Computed values

Zr<sub>4</sub>CuPd<sub>3</sub>Al<sub>4</sub> (P2/m, monoclinic) was studied in DFT (r2SCAN), where its Cu–neighbour distance averaged over the 6 closest atoms equals 2.611 Å and its Pd–neighbour distance averaged over the 6 closest atoms equals 2.625 Å.